formula & system & theory & remark & result \\
\hline
interstitial C near the SiO$_{2}$ interfaces with the +c and −c polar faces of 4H-SiC (interface model 3) & 1.3 Å deep in amorphous SiO$_{2}$, counted from interface 1 (Si face (0001) of 4H-SiC), coordinated by 1 O and 1 Si at charge +2, by 1 O and 2 Si at charge -2 & HISS & one site in one model; includes a wider rearrangement of the stack; the same calculation in HSE06 missed its lab check & +2/+1 trap level above the valence band edge of 4H-SiC 0.19 eV; +1/0 trap level above the valence band edge of 4H-SiC 0.58 eV; 0/-1 trap level above the valence band edge of 4H-SiC 3.23 eV \\
a Si vacancy near the interface of Al2O3 on 4H-SiC(0001) & 5.9 Å into the 4H-SiC from interface 1, the Si face, (0001), of 4H-SiC against Al2O3, at a site bonded to 4 C & HISS & one site in one model; a metastable level in HSE06; the defect moves or rebonds away from this site; the same calculation in HSE06 missed its lab check & +1/-1 trap level above the valence band edge of 4H-SiC 2.20 eV \\